Simulation summary

Crystal, Symmetry, Theory, Shortfall of the RPA's cohesive energy [eV per atom]
zinc-blende AlP, "F-43m, no. 216", derived from diffusion Monte Carlo on cohesion (with LDA's fixed nodes) and from the RPA on formation and cohesion (on r2SCAN's orbitals), 0.10
SrSi6N8, Imm2, derived from diffusion Monte Carlo on cohesion (with LDA's fixed nodes) and from the RPA on formation and cohesion (on r2SCAN's orbitals), 0.23
Ba2MgP2, "Cmc21, no. 36", derived from diffusion Monte Carlo on cohesion (with LDA's fixed nodes) and from the RPA on formation and cohesion (on r2SCAN's orbitals), 0.04
Mg3Se2S, Cc, derived from diffusion Monte Carlo on cohesion (with LDA's fixed nodes) and from the RPA on formation and cohesion (on r2SCAN's orbitals), 0.18
NaSbSe2, R-3m, derived from diffusion Monte Carlo on cohesion (with LDA's fixed nodes) and from the RPA on formation and cohesion (on r2SCAN's orbitals), 0.07
Mg6SeS5, "C2/m, no. 12", derived from diffusion Monte Carlo on cohesion (with LDA's fixed nodes) and from the RPA on formation and cohesion (on r2SCAN's orbitals), 0.17
PH4Br, "P4/nmm, no. 129", derived from diffusion Monte Carlo on cohesion (with LDA's fixed nodes) and from the RPA on formation and cohesion (on r2SCAN's orbitals), 0.09
AlAsO4, "I-4, no. 82", derived from diffusion Monte Carlo on cohesion (with LDA's fixed nodes) and from the RPA on formation and cohesion (on r2SCAN's orbitals), 0.30
NaBaTeF, P4/nmm, derived from diffusion Monte Carlo on cohesion (with LDA's fixed nodes) and from the RPA on formation and cohesion (on r2SCAN's orbitals), 0.16
As2TeSe2, "C2/m, no. 12", derived from diffusion Monte Carlo on cohesion (with LDA's fixed nodes) and from the RPA on formation and cohesion (on r2SCAN's orbitals), 0.04
Sr2Ca2Sb2O, I4/mmm, derived from diffusion Monte Carlo on cohesion (with LDA's fixed nodes) and from the RPA on formation and cohesion (on r2SCAN's orbitals), 0.12
LiBeAs, P4/nmm, derived from diffusion Monte Carlo on cohesion (with LDA's fixed nodes) and from the RPA on formation and cohesion (on r2SCAN's orbitals), 0.11
BeSiP2, "I-42d, no. 122", derived from diffusion Monte Carlo on cohesion (with LDA's fixed nodes) and from the RPA on formation and cohesion (on r2SCAN's orbitals), 0.08
SrCaMgP2, "Cmc21, no. 36", derived from diffusion Monte Carlo on cohesion (with LDA's fixed nodes) and from the RPA on formation and cohesion (on r2SCAN's orbitals), 0.13
SrCaSi, Pnma, derived from diffusion Monte Carlo on cohesion (with LDA's fixed nodes) and from the RPA on formation and cohesion (on r2SCAN's orbitals), 0.23
MgBe2Se3, "Cc, no. 9", derived from diffusion Monte Carlo on cohesion (with LDA's fixed nodes) and from the RPA on formation and cohesion (on r2SCAN's orbitals), 0.16
SiP, "R3m, no. 160", derived from diffusion Monte Carlo on cohesion (with LDA's fixed nodes) and from the RPA on formation and cohesion (on r2SCAN's orbitals), 0.10
MgO, Fm-3m, derived from diffusion Monte Carlo on cohesion (with LDA's fixed nodes) and from the RPA on formation and cohesion (on r2SCAN's orbitals), 0.18
CaAl12Si4O27, "P-3, no. 147", derived from diffusion Monte Carlo on cohesion (with LDA's fixed nodes) and from the RPA on formation and cohesion (on r2SCAN's orbitals), 0.29
PCl2F, "Pnma, no. 62", derived from diffusion Monte Carlo on cohesion (with LDA's fixed nodes) and from the RPA on formation and cohesion (on r2SCAN's orbitals), 0.15
Ba3P4, "Fdd2, no. 43", derived from diffusion Monte Carlo on cohesion (with LDA's fixed nodes) and from the RPA on formation and cohesion (on r2SCAN's orbitals), 0.02
BaSCl, Immm, derived from diffusion Monte Carlo on cohesion (with LDA's fixed nodes) and from the RPA on formation and cohesion (on r2SCAN's orbitals), 0.19
Na3BeAlSi2O8, "P21212, no. 18", derived from diffusion Monte Carlo on cohesion (with LDA's fixed nodes) and from the RPA on formation and cohesion (on r2SCAN's orbitals), 0.25
P, "C2/m, no. 12", derived from diffusion Monte Carlo on cohesion (with LDA's fixed nodes) and from the RPA on formation and cohesion (on r2SCAN's orbitals), 0.03